{"compound": "polar orthorhombic (Pca21) ZrO2 with La on 6.25% of the cation sites and W on 3.12% of the cation sites", "system": "stress-free, one quasi-random Zr29La2WO64 cell", "method": "r2SCAN+rVV10", "mean bond distance of La to its bonded neighbours [Å]": 2.377}